DFT results

| formula | case | method | remark | Si–F distance of the newly created bond at the product geometry [Å] | N–H distance of the newly created bond at the product geometry [Å] |
|---|---|---|---|---|---|
| amorphous Si3N4 with 4.3 F and 4.3 NH per nm² | etch step (*N)2(*NH)SiF + HF(g) + HF(g) → (*N)(*NH)SiF2 + *NH + HF(g) (HF breaking the Si-N back bond (to *N), with a second HF as the proton's relay), at the Si that starts bonded to F at 1.59, N at 1.69, N at 1.80 and N at 1.84 Å, whose 1.80 Å bond breaks, 1.16 nm² cell | r²SCAN+rVV10 | a ligand bridges two atoms, which the equation doesn't show; its edge-sharing tetrahedra may be unusually reactive; one patch of a glass that a learned potential made; one site of one small amorphous model; the surface is metastable, as it has a lower form | 1.64 | 1.02 |